Formula	Symmetry	Functional	Density ρ [g/cm³]	Average nearest-neighbor distance [angstrom]	Unit-cell edge length a [angstrom]	Lattice parameter b [angstrom]	Cell length c [angstrom]	Conventional unit-cell parameter β [deg]
ScO2	C2/m	DFT-r2SCAN	4.042	1.890	6.569	3.368	5.745	95.80